First-principles data

| Crystal | Case | Functional | Remark | Result |
|---|---|---|---|---|
| Si2N2O with an amorphous structure | one triplet O2 molecule, in the limiting constriction of one cell, whose centre lies 1.54 Å from the nearest atom of the undistorted network, shortest contact 2.22 Å for O···N | rev-vdW-DF2 on r2SCAN+rVV10 geometries | not checked against measurements; a learned potential made the glass; the search can miss sites where the gas takes an electron or reacts; for the intact gas, which may also react with the glass; the gas reacts beyond the saddle | barrier to permeation (highest point of the easiest path through the glass, relative to the free gas) 3.23 eV; barrier to diffusion (highest point of the easiest path through the glass, relative to the lowest site) 2.77 eV |
| bare (0001)-oriented β-Si3N4 surface | intact adsorbed PH3, coverage = 0.67/nm2 | r2SCAN on r2SCAN+rVV10 geometries | the surface is metastable, as it has a lower form; at best metastable, as a reacted form is lower | shift of the vacuum level by the adsorbate (relative to the adsorbate-free surface) -0.69 eV |
| alpha-quartz silica | Sc-for-Si substitution, lowest-energy configuration for each charge state | DFT-r2SCAN | not checked against measurements | relaxation volume (charge -1, Fermi level at the valence band top) 22.1 Å³; relaxation volume (charge -1, Fermi level at the conduction band bottom) 7.2 Å³; slope of the formation energy with tensile biaxial strain in the (001) plane (charge -1, Fermi level at the valence band top) -100 meV/%; slope of the formation energy with tensile strain under uniaxial stress along [100] (charge -1, Fermi level at the valence band top, minimum over orientations) -67 meV/%; slope of the formation energy with tensile strain under uniaxial stress along [100] (charge -1, Fermi level at the valence band top, maximum over orientations) 9 meV/% |
| grain-boundary Mn in fcc Cu (Σ13 symmetric tilt, plane (510), axis [001]) | Cu-site substitution, solute areal density 3.07 nm⁻² | r2SCAN + Landauer transport | this method missed its lab check on pure metals' clean boundaries; what a magnetic solute adds depends strongly on the functional; may not be converged | specific resistance of one spin channel alone (spin up) 0.236 fΩ m²; specific resistance of one spin channel alone (spin down) 0.364 fΩ m² |
| pristine TiN(100) | reaction C5H13O2Si* + H2 → C5H14O2Si + H* at a full inhibitor layer of trimethoxy(propyl)silane (bound by Si(nPr)(OMe)3 → SiC5H13O2* + CH3O*; 1.7 per nm²), 1.78 nm² periodic slab, gas held at 10 Pa | transition-state theory on r2SCAN+rVV10 | this method missed its lab check on layers' densities and losses; a higher saddle may lie on the way | log10 of the reaction probability per collision (250 °C) -17.1 |
| a-InGaZnO4 obtained at a quenching rate of 270 K ps⁻¹ | In atom (neighbours O at 2.07, 2.08, 2.09, 2.16 and 2.57 Å; nearest metal Zn at 3.03 Å; 3.21 Å from the defect) at interstitial H (charge +1; as a hydroxyl; nearest metals Ga at 2.3 Å, Ga at 2.5 Å, In at 3.2 Å, Ga at 3.4 Å and In at 3.5 Å) | LAK on r2SCAN geometries | such values missed their lab check, which had only other elements; a learned potential made the glass; includes a lasting rearrangement of the glass | quadrupole coupling C_Q of ¹¹⁵In 313 MHz; field-gradient asymmetry η 0.62 |
| gas-phase dissociative electron attachment e⁻ + InCl2(OMe) → InCl2 + OCH3⁻ | - | CCSD(T)//ωB97X-D3(BJ) | not checked against measurements | thermochemical threshold energy at 0 K 1.45 eV |
| amorphous In-Ga-O with In:Ga = 1:1 | O atom (bonded to 3 In and 1 Ga; 3.44 Å from the defect) at interstitial H (charge -1; as a hydroxyl; nearest metals In at 2.4 Å, In at 2.5 Å, Ga at 2.8 Å, In at 2.9 Å and In at 3.0 Å) | LAK on r2SCAN geometries | such values missed their lab check; a learned potential made the glass; it may ionize in a larger cell; metals trap two of the electrons, and in HSE06 such forms are almost never as stable as charge +1; includes a lasting rearrangement of the glass | quadrupole coupling C_Q of ¹⁷O 2.05 MHz |
| gas-phase silyl group transfer between MoOCl4 and SiH4 producing MoO(SiH3)Cl3 and HCl | - | transition-state theory with Eckart tunneling on PW6B95-D3(BJ)//ωB97X-D3(BJ) (ωB97X-V for some structures) | not checked against measurements | log10 of the rate constant in cm³ molecule⁻¹ s⁻¹ (100 °C, high-pressure limit) -28.9; log10 of the rate constant in cm³ molecule⁻¹ s⁻¹ (200 °C, high-pressure limit) -25.5; log10 of the rate constant in cm³ molecule⁻¹ s⁻¹ (300 °C, high-pressure limit) -23.2; log10 of the rate constant in cm³ molecule⁻¹ s⁻¹ (400 °C, high-pressure limit) -21.6 |
| the reaction TiCpCl3(g) + 5/2 [AlCl3]2(g) + 15/2 H2(g) → Al3Ti(s) + AlCp(g) + AlCl3(g) + 15 HCl(g) | - | CCSD(T) with measured sublimation enthalpies and rev-vdW-DF2's formation energy of the solid | - | reaction enthalpy at 298 K 19.53 eV |
| nitrogen diffusion from below toward the Rh(110) surface | N areal density 1.6 nm⁻², from the energetically preferred site 2.15–4.3 Å below the surface to that in the top 2.15 Å | BEEF-vdW on rescaled rev-vdW-DF2 geometries | run without spin, though it may be magnetic | overall barrier (without zero-point energy) 1.10 eV |
| surface dissociation step CNH* + * → CN* + H* on Ni/Si-terminated NiSi(111) | - | r2SCAN+rVV10//rev-vdW-DF2 | not checked against measurements | reaction energy (each species adsorbed separately) -0.05 eV |
| wurtzite AlN with Li on 12.5% of the cation sites and Hf on 25% of the cation sites | stress-free, one quasi-random Al30Hf12Li6N48 cell | DFT (LDA) | - | static permittivity perpendicular to c (at fixed strain) 9.73; static permittivity along c (at fixed strain) 18.06 |
| B impurity at the bcc-Mo Σ13(431)[-111] STGB | areal solute density 1/1.01 nm⁻² | DFT-r2SCAN | not checked against measurements | free-surface segregation energy from an interstitial site in bulk Mo (negative if bound) (solute at its most stable site on either fracture surface) -2.28 eV |
| gaseous SbO(OH)⁻ | doublet, anion of: hydroxooxoantimony | ωB97X-D3(BJ) | - | zero-point energy 0.407 eV |
| aqueous conversion of [RuF6(H2O)] (pentagonal bipyramidal, triplet) to [RuF6] (octahedral, triplet) | liquid water as the balancing species | PBE0-D3(BJ)/SMD//B3LYP-D4 with no outer waters | not checked against measurements | standard Gibbs energy change at 25 °C 5.2 kJ/mol |